{"formula": "ordered ZnS0.5Te0.5", "sg": "P3m1", "case": "+3% uniaxial strain along [11-20], other dimensions held", "xc": "HSE", "calculated smallest direct gap [eV]": 1.220, "energy relative to the unstrained cell [meV/atom]": 6.108, "uniaxial stress, positive in tension [GPa]": 2.599}